[optB88-vdW] C12H12S4 [P2_1/c]: effective mass of electrons = 2.94 m0
[AK13] NaLiMgZrSe4 [P2/m], -1% uniaxial strain along [100] (remark: doubtful): effective mass of electrons = 0.67 m0